DFT results

At the SCAN level, zircon-type O4VYb shows an a-axis lattice constant of 7.013 Å and a cell parameter along the c axis of 6.209 Å. In experiments on it, a = 7.043, c = 6.248 Å (zircon).